thermal ALD of PtSi on Si-terminated PtSi(011) (b < a < c setting) using sequential Pt(PF3)4, SiH4 and H2 pulses, doses: 10 Pa for 2 s then 100 Pa for 10 s then 100 Pa for 10 s, with 5 s purges | a mean-field microkinetic model on r2SCAN+rVV10//rev-vdW-DF2 (worse than guessing on published processes) (remark: this model missed its lab check; growth from the precursor alone may be false; its growth probably isn't truly self-limited; saturation is unsure, as dense layers rebuild the surface; no growth of PtSi; that may be false, as this functional puts deposition too far uphill) | net Pt growth per cycle (100 °C) 0.00 atoms/nm² | net Si growth per cycle (100 °C) 0.00 atoms/nm² | net Pt growth per cycle (200 °C) 0.00 atoms/nm² | net Si growth per cycle (200 °C) 0.00 atoms/nm²
amorphous ternary oxide containing indium and gallium in a mole ratio of 2 to 1, O atom (bonded to 3 In and 1 Ga; 3.16 Å from the defect) at interstitial H (charge -1; as H on metal; nearest metals In at 1.9 Å, Ga at 2.4 Å, In at 2.6 Å, Ga at 2.9 Å and In at 3.0 Å) | LAK on r2SCAN geometries (remark: such values missed their lab check; a learned potential made the glass; usually not the lowest form at this charge) | quadrupole coupling C_Q of ¹⁷O -3.69 MHz
bare Si(001)-2×1 in a supercell containing four dimers, neutral Sn atom on Si's site, 1.18 nm² surface cell | rev-vdW-DF2//r2SCAN+rVV10 (remark: r2SCAN+rVV10 missed its lab check) | segregation energy from the ninth atomic layer to the top atomic layer (negative if favourable) -1.07 eV | segregation energy from the ninth atomic layer to the second atomic layer (negative if favourable) -0.34 eV | segregation energy from the ninth atomic layer to the third atomic layer (between the dimer rows) (negative if favourable) -0.33 eV | segregation energy from the ninth atomic layer to the third atomic layer (under a dimer row) (negative if favourable) -0.15 eV | segregation energy from the ninth atomic layer to the fourth atomic layer (between the dimer rows) (negative if favourable) -0.22 eV | segregation energy from the ninth atomic layer to the fourth atomic layer (under a dimer row) (negative if favourable) 0.11 eV
bare RuAl(110), surface Ru atom (bonded to 2 H, 6 Al and 4 Ru, and to B of the adsorbate; 0.2 Å above the adsorbate-free surface's top heavy atom) beside reacted B2H6 (split into B2H4 (on Ru) and 2 × H (on Ru)), coverage 1.00 per nm² | RPBE ΔSCF on r2SCAN+rVV10 geometries (remark: its lab check passed, but had no case like this; other products may be lower) | core-level Ru 3d5/2 binding-energy shift (relative to the substrate's own line) 0.76 eV
Pca2_1 ZrO2 (101) slab in vacuum (8 cation layers), c-axis polarization, 3 HCl added to each side of the slab, in-plane cell area 37 Å² | r2SCAN+rVV10 (remark: not checked against measurements; it may have no barrier to the lower form; sensitive to the arrangement of H; only metastable; the k-mesh can miss a band edge) | ionisation energy (polarization's positive face) 7.21 eV | ionisation energy (polarization's negative face) 7.59 eV | electron affinity (polarization's positive face) 4.51 eV | electron affinity (polarization's negative face) 4.88 eV | theoretical band gap (counting any surface states) 2.71 eV
O-site vacancy in 2:1 Ga:Zn amorphous oxide (cation atomic ratio), 168-atom supercell, sample 2 | DD-PBE0 + transition-state theory with r2SCAN prefactors (remark: a learned potential made the glass; not checked against measurements) | activation energy of the defect's diffusivity (charge +2, 100 to 400 °C) 1.78 eV | log10 of the diffusivity's Arrhenius prefactor in cm²/s (charge +2, 100 to 400 °C) 0.1
diamond cubic Si (space group Fd-3m), interstitial Si, charge +2, Td symmetry, atom: the defect's Si, with 10 Si as neighbours | HSE06 at r2SCAN's lattice | single-atom (Einstein) wavenumber (stiffest axis, with all other atoms held, 64-site cell, one k-point) 237 cm-1
amorphous HfO2 on an amorphous SiO2 substrate, O atom (bonded to 1 Si at 1.63 Å and 2 Hf at 2.08 to 2.22 Å; 4.7 Å from the defect's centre; 1.0 Å into the amorphous HfO2 from the interface) at an O vacancy (charge -2; 3.1 Å into the amorphous SiO2 from the interface) in a stack | hybrid DFT (HSE06) (remark: one small model of the interface) | intrinsic-atomic-orbital (IAO) charge of O (ground state) -0.82 e
gas-phase dissociative electron attachment e⁻ + Zr(SiH3)(OMe)3 → Zr(SiH3)(OMe)2 + OCH3⁻ | ωB97M-V//ωB97X-D3(BJ) (remark: not checked against measurements) | thermochemical threshold energy at 0 K 3.64 eV
bare Mo(110) surface, HfI4 adsorbed, 1.12 nm² supercell | optB88-vdW//r2SCAN+rVV10 (remark: not checked against measurements) | molecular adsorption energy (negative if bound) -4.99 eV
bixbyite In2O3 (space group Ia-3), C on O's site next to W on In's site, charge +1, C1 symmetry, local vibrational mode: the highest of 2, mainly a stretch of W-C | DFT (r2SCAN) (remark: its lab check passed, but had no case like this) | harmonic wavenumber 1001 cm-1 | harmonic wavenumber (¹³C in place of ¹²C at the defect's C) 965 cm-1
AlN(0001) with every outermost Al singly capped (NH2:NH3 = 3:1), following NH2 → Cl ligand exchange at 9.0 nm⁻², 1.00 nm² surface cell | r2SCAN+rVV10 (remark: the polar slab has an unscreened field) | mean Bader charge before the modification (surface Al bonded to 1 Cl of the added atoms) 2.50 e | mean Bader charge after the modification (surface Al bonded to 1 Cl of the added atoms) 2.49 e | mean length of the intact back bonds to N before the modification (surface Al bonded to 1 Cl of the added atoms) 1.890 Å | mean length of the intact back bonds to N after the modification (surface Al bonded to 1 Cl of the added atoms) 1.895 Å
HfO2(-111) (monoclinic, hydroxylated, terminal OH 2.3/nm², bridging OH 2.3/nm²), band of the bend of OH bonded to two Hf (the 3rd highest in wavenumber of 3 such; one mode per cell) at the reacting site after the step OH* + EtSH → SEt* + H2O, cell area 1.3 nm² | r2SCAN+rVV10 (remark: not checked against measurements; the product may have lower forms) | infrared intensity (per cell, field normal to the surface) 4.0 km/mol
amorphous InGaZnO4, Zn atom (bonded to 4 O; 2.94 Å from the defect) at an O vacancy holding two H (charge 0; as two H on metals; the missing O was bonded to 3 In and 1 Zn; nearest metals In at 2.1 Å, In at 2.3 Å, Zn at 2.3 Å, In at 2.4 Å and Zn at 2.9 Å) | DFT (r2SCAN) (remark: not checked against measurements; a learned potential made the glass; includes a lasting rearrangement of the glass; with the core hole its sign may differ) | initial-state Zn 1s binding-energy shift (relative to its element's mean in the defect-free film) 0.08 eV | initial-state Zn 1s binding-energy shift (relative to the same atom without the defect) -0.07 eV
reaction Ni(EtCp)* → Ni(cyclo[C(CHCH3)CHCHCHCH])* + H* on Ni-terminated δ-Ni2Si(100) (axes b < a < c) | r2SCAN+rVV10//rev-vdW-DF2 (remark: the same calculation in rev-vdW-DF2 missed its lab check; the barrier may be too low, as DFT didn't follow the whole path) | activation barrier from the adsorbed reactant 0.28 eV
splitting of SiH3SiH2SiH2* into SiH3SiH2* and SiH2* on the tetragonal MoSi2(112) surface with silicon as the outermost layer | RPBE//rev-vdW-DF2 (remark: not checked against measurements) | reaction energy (each species adsorbed separately) -0.42 eV
Zn/Si co-substituted wurtzite AlN with cation-site fractions of 8.33% Zn and 8.33% Si, (0001) film, -1% biaxial strain, one Al40Zn4Si4N48 SQS | r2SCAN+rVV10 | density 3.593 g/cm³ | effective polar phonon frequency (perpendicular to c) 674 cm-1 | effective polar phonon frequency (along c) 622 cm-1
boron-doped wurtzite Al0.75Sc0.25N (8.33% of cation sites), (0001) film, +1% biaxial strain, one Al32Sc12B4N48 SQS | r2SCAN+rVV10 (remark: this method missed its lab check) | electromechanical coupling kt² 20.7 %
insertion reaction MoO2Br2 + SiF2 → MoO2(SiBrF2)Br in the gas phase | PW6B95-D3(BJ)//ωB97X-D3(BJ) (remark: the same calculation in ωB97M-V missed its lab check on transition metals' reaction enthalpies; a species has a lower, rearranged form) | reaction enthalpy at 298 K -93.6 kJ/mol
α-cristobalite SiO2(101) with 4.9 single silanols per nm², band of the O-H stretch of OH bonded to Si (4 modes per cell), 1.6 nm² cell | DFT (PBEsol) (remark: not checked against measurements; rough, from few k-points) | infrared intensity (per cell, summed over both in-plane directions) 1500 km/mol
ligand-to-surface H transfer converting Ti(CH3CH(CH2)CH3)(CH3)Cl2* to Ti(CH3C(CH2)CH3)(CH3)Cl2* + H* on Al3Ti(110) (Al-terminated) | harmonic transition-state theory on r2SCAN+rVV10//rev-vdW-DF2 (remark: the same calculation in rev-vdW-DF2 missed its lab check on barriers; may include the slab's own magnetism; further bonds break past the saddle) | log10 of the forward rate constant in s⁻¹ (200 °C) 5.2 | log10 of the forward rate constant in s⁻¹ (300 °C) 6.6 | log10 of the forward rate constant in s⁻¹ (400 °C) 7.6 | log10 of the backward rate constant in s⁻¹ (300 °C, per site at unit coverages) 9.9
gas-phase dissociative electron attachment e⁻ + In(acac) → In⁻ + acac, acac: acetylacetonato | ωB97M-V//ωB97X-D3(BJ) (remark: not checked against measurements; an atom's spin-orbit lowering may be too small) | thermochemical threshold energy at 0 K 3.60 eV
AlH2F(ads) → AlH2(ads) + F(ads) on IrAl(110) with mixed Al/Ir termination | harmonic transition-state theory on optB88-vdW//rev-vdW-DF2 (remark: the same calculation in rev-vdW-DF2 missed its lab check on barriers; a bond is so stretched that an adsorbate may be little more than its pieces; the saddle has no imaginary mode on a rigid slab) | log10 of the forward rate constant in s⁻¹ (200 °C) -2.6 | log10 of the forward rate constant in s⁻¹ (300 °C) 0.0 | log10 of the forward rate constant in s⁻¹ (400 °C) 1.8 | log10 of the backward rate constant in s⁻¹ (300 °C, per site at unit coverages) 10.5
Al(CH3)2* + CuCl* → Al(CH3)2Cl* + Cu* on θ-CuAl2(001) (Al termination) | RPBE//rev-vdW-DF2 (remark: this method puts whole depositions too far uphill; the surface itself rearranges) | reaction energy (each species adsorbed separately) -0.28 eV
the reaction Mo(NH2)I* → Mo(NH2)* + I* on Mo/N-terminated β-Mo2N(001) | optB88-vdW//rev-vdW-DF2 (remark: the same calculation in rev-vdW-DF2 missed its lab check; the program warned about an electronic state) | activation barrier from the adsorbed reactant 0.31 eV
a-InGaZnO (In:Ga:Zn = 4:2:3), O atom (neighbours Ga at 1.80 Å (which has 4 O), In at 2.04 Å (5 O), In at 2.29 Å (6 O); 2.56 Å from the defect) at an O vacancy holding one H (charge -1; as H on metal; the missing O was bonded to 3 In; nearest metals In at 1.7 Å, In at 2.1 Å, In at 2.3 Å, Ga at 3.0 Å and Zn at 3.1 Å) | LAK on r2SCAN geometries (remark: such values missed their lab check; a learned potential made the glass; it may ionize in a larger cell; metals trap two of the electrons, and in HSE06 such forms are almost never as stable as charge +1) | quadrupole coupling C_Q of ¹⁷O 5.30 MHz | field-gradient asymmetry η 0.34
interstitial Cl in amorphous In-Zn oxide (In:Zn = 1:5), at a site where it rests at charge -1 as a chloride ion, with Cl bonded to Zn at 2.35 Å, Zn at 2.52 Å, Zn at 2.61 Å, Fermi level at the conduction band minimum, against ½Cl2 | HISS (remark: a learned potential made the glass; not checked against measurements; one site in one model) | formation energy (charge -1) -1.15 eV
bare W(110) surface, reaction Mo(CO)6 → Mo(CO)5* + CO* at a full inhibitor layer of bis(dimethylamino)dimethylsilane (bound by SiMe2(NMe2)2 → SiC4H12N* + C2H6N*; 1.3 per nm²), 1.48 nm² slab cell, gas phase at 10 Pa | transition-state theory on r2SCAN+rVV10 (remark: not checked against measurements; from a constrained structure, not a true saddle; other bonds change too; the inhibitors move aside, over an unknown barrier; the rate leaves out the wait in a deeper state, so may be far too fast; the top may be a constrained point on the way into the layer; with estimated vibrations) | log10 of the net rate per site in s⁻¹, ignoring competing reactions (150 °C) 1.2 | log10 of the net rate per site in s⁻¹, ignoring competing reactions (250 °C) 0.5 | log10 of the net rate per site in s⁻¹, ignoring competing reactions (350 °C) 0.1
TiO2 in the rutile structure with Ti partially replaced by Al and Ta (1 and 1, respectively, in 8 formula units), coherent epitaxial (101) film on SnO2, most stable of the arrangements tested, P1 structure, in the ideal rutile frame | r2SCAN+rVV10 (remark: not checked against measurements; for one orientation of the dopants; undoped rutile TiO2 comes out much too soft; includes local shifts around the defects) | mean polar displacement of Ti along a 0.031 Å | mean polar displacement of Ti along b 0.013 Å | mean polar displacement of Ti along c 0.013 Å
CaF2 (space group Fm-3m), Cr on Ca's site | DFT (r2SCAN) (remark: this charge state isn't settled) | distance from the Cr atom to its nearest neighbour, F (charge 0) 2.09 Å | displacement of the Cr atom from the lattice site (charge 0) 0.00 Å | distance from the Cr atom to its nearest neighbour, F (charge -3) 2.51 Å | displacement of the Cr atom from the lattice site (charge -3) 0.75 Å
cleavage of the Mo–O bond by NH3 in water for the MoO2(OH)-OMoO2OH cluster model of MoO3, 3 additional explicit H₂O, etchant at 1 mol L⁻¹, path starting with binding of the new group at the metal center | ωB97M-V/SMD//B3LYP-D4 (remark: this method missed its lab check; the metal has fewer neighbors than in many solids, so may react far more easily than its film; the metal may hold too few waters; ωB97M-V's barriers on metals are below measured ones; forms with a further bridge, which can be much lower, were left out) | gas-phase electronic part of the Gibbs energy barrier at 25 °C -2.7 kJ/mol | continuum solvation part of the Gibbs energy barrier at 25 °C 83.5 kJ/mol | zero-point part of the Gibbs energy barrier at 25 °C -11.3 kJ/mol | thermal enthalpy part of the Gibbs energy barrier at 25 °C 1.6 kJ/mol | entropic (-TΔS) part of the Gibbs energy barrier at 25 °C -4.4 kJ/mol
TiSi2 (space group Fddd), V_Ti–B complex, B adjacent to 4 Si and 2 Ti, including the cost of creating the vacancy, B2H6 as B source with H2 as by-product, elemental reservoir for the removed Ti | PBEsol on rescaled r2SCAN geometries (remark: not checked against measurements) | solution energy (without zero-point energy) 4.61 eV | solution energy (with zero-point energy from r2SCAN) 4.28 eV